Computed values

Formula; Space group; Case; Method; Magnetic moment per atom [μB/atom]
(10-10)-oriented UHg2 surface; #191; thickness t = 4.4 Å; GGA-PBEsol; 1.31
(110)-oriented B1 americium phosphide surface; -; thickness t = 11.9 Å; HISS; 3.00